Formula	System	Functional	Remark	Result
bare Ru(0001) slab	As atom (bonded to 3 H, and to Ru of the surface) of intact adsorbed AsH3, at a coverage of 0.99/nm²	RPBE ΔSCF on r2SCAN+rVV10 geometries	its lab check passed, but had no case like this; its calibration, in a metal, may not carry over; at best metastable, as a reacted form is lower	core-level As 3d5/2 binding energy (from the Fermi level, calibrated to one measured line) 42.44 eV
a-HfO2 (6.7 OH/nm²)	As atom (bonded to 3 H, and to Hf of the surface) of intact adsorbed AsH3, at a coverage of 0.84/nm²	HSE06 ΔSCF on r2SCAN+rVV10 geometries	its lab check passed, but had no case like this; one small patch, and a learned potential made the glass; its calibration, in a metal, may not carry over	core-level As 3d5/2 binding energy (from the vacuum level of the adsorbate-free surface, calibrated to one measured line) 47.85 eV
pristine GaAs(110)	surface As atom (bonded to 3 Ga, and to Mo of the adsorbate; 0.3 Å below the adsorbate-free surface's top heavy atom) beside intact adsorbed MoO2Cl2, at a coverage of 0.74/nm²	PBEsol ΔSCF on r2SCAN+rVV10 geometries	its lab check passed, but had no case like this; its calibration, in a metal, may not carry over	core-level As 3d5/2 binding energy (from the vacuum level of the adsorbate-free surface, calibrated to one measured line) 46.00 eV
bare W(110)	As atom (bonded to 4 W of the surface) of reacted AsH3 (split into As (on W) and 3 × H (on W)), coverage 0.88 per nm²	r2SCAN ΔSCF on r2SCAN+rVV10 geometries	its lab check passed, but had no case like this; its calibration, in a metal, may not carry over; other products may be lower	core-level As 3d5/2 binding energy (from the Fermi level, calibrated to one measured line) 40.19 eV
pristine RuAl(110)	As atom (bonded to 3 H, and to Ru of the surface) of intact adsorbed AsH3, at a coverage of 1.00/nm²	PBEsol ΔSCF on r2SCAN+rVV10 geometries	its lab check passed, but had no case like this; its calibration, in a metal, may not carry over; at best metastable, as a reacted form is lower	core-level As 3d5/2 binding energy (from the Fermi level, calibrated to one measured line) 42.35 eV
gaseous tris(dimethylamino)arsine (As(NMe2)3)	As atom (bonded to 3 N), free molecule	PBEsol ΔSCF on r2SCAN+rVV10 geometries	its lab check passed, but lacked some of these elements; its calibration, in a metal, may not carry over	core-level As 3d5/2 binding energy (from the vacuum level, calibrated to one measured line) 48.01 eV
gaseous triethylarsine (AsEt3)	As atom (bonded to 3 C), free molecule	PBEsol ΔSCF on r2SCAN+rVV10 geometries	its lab check passed, but lacked some of these elements; its calibration, in a metal, may not carry over	core-level As 3d5/2 binding energy (from the vacuum level, calibrated to one measured line) 47.24 eV
bare Ir(111)	As atom (bonded to 3 Ir of the surface) of reacted AsH3 (split into As (on Ir) and 3 × H (on Ir)), coverage 0.98 per nm²	RPBE ΔSCF on r2SCAN+rVV10 geometries	its lab check passed, but had no case like this; its calibration, in a metal, may not carry over; other products may be lower	core-level As 3d5/2 binding energy (from the Fermi level, calibrated to one measured line) 40.76 eV
pristine (010) facet of Pnma NiSi (smallest lattice constant b)	As atom (bonded to 3 H, and to Ni of the surface) of intact adsorbed AsH3, at a coverage of 0.89/nm²	PBEsol ΔSCF on r2SCAN+rVV10 geometries	its lab check passed, but had no case like this; the thin slab distorts; the surface is metastable, as it has a lower form; its calibration, in a metal, may not carry over; at best metastable, as a reacted form is lower	core-level As 3d5/2 binding energy (from the Fermi level, calibrated to one measured line) 42.56 eV
bare Ge(100), with buckled dimers (p(2×2))	As atom (in AsH2; bonded to 2 H, and to Ge of the surface) of reacted AsH3 (split into AsH2 (on Ge) and H (on Ge)), coverage 0.78 per nm²	PBEsol ΔSCF on r2SCAN+rVV10 geometries	its lab check passed, but had no case like this; its calibration, in a metal, may not carry over; other products may be lower	core-level As 3d5/2 binding energy (from the vacuum level of the adsorbate-free surface, calibrated to one measured line) 46.05 eV
clean (100) surface of silicon with p(2×2) ordering of buckled dimers	As atom (in AsH2; bonded to 2 H, and to Si of the surface) of reacted AsH3 (split into AsH2 (on Si) and H (on Si)), at a coverage of 0.85/nm²	HSE06 ΔSCF on r2SCAN+rVV10 geometries	its lab check passed, but had no case like this; its calibration, in a metal, may not carry over; other products may be lower	core-level As 3d5/2 binding energy (from the vacuum level of the adsorbate-free surface, calibrated to one measured line) 46.42 eV
pristine In0.5Ga0.5As(110)	surface As atom (bonded to 2 Ga and In; 0.2 Å below the surface's top heavy atom; one of 3 alike)	r2SCAN ΔSCF on r2SCAN+rVV10 geometries	its lab check passed, but had no case like this; the alloy is an ordered stand-in; its calibration, in a metal, may not carry over	core-level As 3d5/2 binding energy (from the vacuum level, calibrated to one measured line) 45.30 eV
bare Co(0001) slab	As atom (bonded to 3 Co of the surface) of reacted AsH3 (split into As (on Co) and 3 × H (on Co)), at a coverage of 1.19/nm²	r2SCAN ΔSCF on r2SCAN+rVV10 geometries	its lab check passed, but had no case like this; its calibration, in a metal, may not carry over; other products may be lower	core-level As 3d5/2 binding energy (from the Fermi level, calibrated to one measured line) 39.98 eV
pristine TiN(100)	As atom (bonded to 3 H, and to Ti of the surface) of intact adsorbed AsH3, at a coverage of 0.86/nm²	PBEsol ΔSCF on r2SCAN+rVV10 geometries	its lab check passed, but had no case like this; its calibration, in a metal, may not carry over	core-level As 3d5/2 binding energy (from the Fermi level, calibrated to one measured line) 43.57 eV
(110) surface of molybdenum with a 2×1 superstructure of oxygen in threefold hollows at half-monolayer coverage	As atom (bonded to 3 H, and to Mo of the surface) of intact adsorbed AsH3, at a coverage of 0.89/nm²	RPBE ΔSCF on r2SCAN+rVV10 geometries	its lab check passed, but had no case like this; its calibration, in a metal, may not carry over; at best metastable, as a reacted form is lower	core-level As 3d5/2 binding energy (from the Fermi level, calibrated to one measured line) 42.61 eV